- substitutional Sn at the Si site 3.0 Å below the Co/Si-terminated CoSi(100) surface: rev-vdW-DF2 (remark: this method missed its lab check on pure metals) segregation energy relative to the equivalent site 4.4 Å below the surface (negative if this site is favored) -0.11 eV
- amorphous InGaZnO_x (In/Ga/Zn molar ratio 1/3/2), O atom (bonded to 1 Ga and 3 Zn; 3.37 Å from the defect) at interstitial H (charge -1; as a hydroxyl; nearest metals Ga at 2.4 Å, Zn at 2.6 Å, In at 2.9 Å, Zn at 3.0 Å and Zn at 3.0 Å): r²SCAN (remark: not checked against measurements; a learned potential made the glass; metals trap two of the electrons, and in HSE06 such forms are almost never as stable as charge +1; includes a lasting rearrangement of the glass; without the cell's charged background, about 0.2 eV higher per unit of positive charge; with the core hole its sign may differ) initial-state chemical shift of the O 1s binding energy from its mean in the defect-free film 0.09 eV, change in the atom's initial-state O 1s binding energy on introducing the defect -0.43 eV